DFT results

tetragonal ordered RhIn<sub>0.5</sub>Ga<sub>0.5</sub> [P4/mmm] / DFT (r2SCAN) / plasma frequency ω<sub>p</sub>: 5.46 eV / root mean square (RMS) electron velocity on the Fermi surface: 7.52 ×10⁵ m/s / ρλ: 13.4 ×10⁻¹⁶ Ω m² / smallest principal plasma frequency: 5.14 eV / largest principal plasma frequency: 6.05 eV / ρλ along the most favorable axis: 10.0 ×10⁻¹⁶ Ω m²
In4Ga2Bi3 [P-1] / r2SCAN+rVV10 / plasma frequency ω<sub>p</sub>: 5.76 eV / root mean square (RMS) electron velocity on the Fermi surface: 9.81 ×10⁵ m/s / ρλ: 15.5 ×10⁻¹⁶ Ω m² / smallest principal plasma frequency: 4.81 eV / largest principal plasma frequency: 6.38 eV / ρλ along the most favorable axis: 13.0 ×10⁻¹⁶ Ω m²
monoclinic Ag<sub>2</sub>SnSb [C2/m] / DFT (r2SCAN) / plasma frequency ω<sub>p</sub>: 5.82 eV / root mean square (RMS) electron velocity on the Fermi surface: 9.87 ×10⁵ m/s / ρλ: 15.1 ×10⁻¹⁶ Ω m² / smallest principal plasma frequency: 4.69 eV / largest principal plasma frequency: 7.04 eV / ρλ along the most favorable axis: 10.6 ×10⁻¹⁶ Ω m²
hexagonal Y<sub>5</sub>Bi<sub>3</sub>S [P6<sub>3</sub>/mcm] / r2SCAN+rVV10 / plasma frequency ω<sub>p</sub>: 2.17 eV / root mean square (RMS) electron velocity on the Fermi surface: 2.90 ×10⁵ m/s / ρλ: 32.9 ×10⁻¹⁶ Ω m² / smallest principal plasma frequency: 1.72 eV / largest principal plasma frequency: 2.87 eV / ρλ along the most favorable axis: 20.0 ×10⁻¹⁶ Ω m²
Sr3Zn2 [P4/mbm] / DFT (r2SCAN) / plasma frequency ω<sub>p</sub>: 2.73 eV / root mean square (RMS) electron velocity on the Fermi surface: 3.29 ×10⁵ m/s / ρλ: 23.4 ×10⁻¹⁶ Ω m² / smallest principal plasma frequency: 2.63 eV / largest principal plasma frequency: 2.92 eV / ρλ along the most favorable axis: 19.2 ×10⁻¹⁶ Ω m²
monoclinic NiRu<sub>2</sub>Rh<sub>2</sub> [C2/c] / DFT (r2SCAN) / plasma frequency ω<sub>p</sub>: 3.91 eV / root mean square (RMS) electron velocity on the Fermi surface: 2.60 ×10⁵ m/s / ρλ: 9.47 ×10⁻¹⁶ Ω m² / smallest principal plasma frequency: 3.68 eV / largest principal plasma frequency: 4.10 eV / ρλ along the most favorable axis: 8.78 ×10⁻¹⁶ Ω m²
orthorhombic Pd<sub>5</sub>In<sub>2</sub>Ga [Pbam] / DFT (r2SCAN) / plasma frequency ω<sub>p</sub>: 3.91 eV / root mean square (RMS) electron velocity on the Fermi surface: 5.00 ×10⁵ m/s / ρλ: 17.7 ×10⁻¹⁶ Ω m² / smallest principal plasma frequency: 3.69 eV / largest principal plasma frequency: 4.25 eV / ρλ along the most favorable axis: 14.5 ×10⁻¹⁶ Ω m²
monoclinic La<sub>2</sub>Fe<sub>2</sub>P<sub>2</sub>N [C2/m] / DFT (r2SCAN) / plasma frequency ω<sub>p</sub>: 1.71 eV / root mean square (RMS) electron velocity on the Fermi surface: 2.10 ×10⁵ m/s / ρλ: 38.6 ×10⁻¹⁶ Ω m² / smallest principal plasma frequency: 1.35 eV / largest principal plasma frequency: 2.03 eV / ρλ along the most favorable axis: 28.1 ×10⁻¹⁶ Ω m²
orthorhombic BaFeAl<sub>4</sub> [Pmma] / DFT (r2SCAN) / plasma frequency ω<sub>p</sub>: 2.29 eV / root mean square (RMS) electron velocity on the Fermi surface: 2.72 ×10⁵ m/s / ρλ: 28.1 ×10⁻¹⁶ Ω m² / smallest principal plasma frequency: 1.41 eV / largest principal plasma frequency: 2.66 eV / ρλ along the most favorable axis: 20.7 ×10⁻¹⁶ Ω m²
trigonal Rb<sub>3</sub>NaZn<sub>2</sub>F<sub>9</sub> [P-3m1] / DFT (r2SCAN) / plasma frequency ω<sub>p</sub>: 0.76 eV / root mean square (RMS) electron velocity on the Fermi surface: 1.25 ×10⁵ m/s / ρλ: 114 ×10⁻¹⁶ Ω m² / smallest principal plasma frequency: 0.41 eV / largest principal plasma frequency: 0.88 eV / ρλ along the most favorable axis: 86.3 ×10⁻¹⁶ Ω m²
tetragonal TaPt<sub>9</sub>Zn<sub>2</sub> [P4/mmm] / DFT (r2SCAN) / plasma frequency ω<sub>p</sub>: 4.05 eV / root mean square (RMS) electron velocity on the Fermi surface: 3.76 ×10⁵ m/s / ρλ: 12.6 ×10⁻¹⁶ Ω m² / smallest principal plasma frequency: 3.49 eV / largest principal plasma frequency: 4.30 eV / ρλ along the most favorable axis: 11.0 ×10⁻¹⁶ Ω m²
YSc2Ru [Cmcm] / DFT (r2SCAN) / plasma frequency ω<sub>p</sub>: 2.18 eV / root mean square (RMS) electron velocity on the Fermi surface: 2.17 ×10⁵ m/s / ρλ: 24.5 ×10⁻¹⁶ Ω m² / smallest principal plasma frequency: 1.69 eV / largest principal plasma frequency: 2.44 eV / ρλ along the most favorable axis: 20.8 ×10⁻¹⁶ Ω m²
hexagonal Cu<sub>2</sub>HfSn [P6<sub>3</sub>/mmc] / DFT (r2SCAN) / plasma frequency ω<sub>p</sub>: 2.98 eV / root mean square (RMS) electron velocity on the Fermi surface: 5.41 ×10⁵ m/s / ρλ: 31.5 ×10⁻¹⁶ Ω m² / smallest principal plasma frequency: 2.91 eV / largest principal plasma frequency: 3.02 eV / ρλ along the most favorable axis: 31.0 ×10⁻¹⁶ Ω m²
Ca3Bi4 [Cmcm] / r2SCAN+rVV10 / plasma frequency ω<sub>p</sub>: 1.98 eV / root mean square (RMS) electron velocity on the Fermi surface: 3.67 ×10⁵ m/s / ρλ: 51.0 ×10⁻¹⁶ Ω m² / smallest principal plasma frequency: 1.43 eV / largest principal plasma frequency: 2.33 eV / ρλ along the most favorable axis: 39.5 ×10⁻¹⁶ Ω m²
orthorhombic Y<sub>3</sub>ScCSb<sub>2</sub> [Immm] / DFT (r2SCAN) / plasma frequency ω<sub>p</sub>: 2.65 eV / root mean square (RMS) electron velocity on the Fermi surface: 3.40 ×10⁵ m/s / ρλ: 26.1 ×10⁻¹⁶ Ω m² / smallest principal plasma frequency: 2.44 eV / largest principal plasma frequency: 2.77 eV / ρλ along the most favorable axis: 24.9 ×10⁻¹⁶ Ω m²
cubic Ce<sub>6</sub>PuCoTl<sub>2</sub> [Fm-3m] / DFT (r2SCAN) / plasma frequency ω<sub>p</sub>: 2.50 eV / root mean square (RMS) electron velocity on the Fermi surface: 2.33 ×10⁵ m/s / ρλ: 19.6 ×10⁻¹⁶ Ω m²